First-principles data

Within MS2, HfZrSbAs (space group No. 156) (remark: doubtful: it includes the strain energy of another functional's geometry) is found to have a ΔE relative to the P-6m2 configuration of 0.784 meV per atom.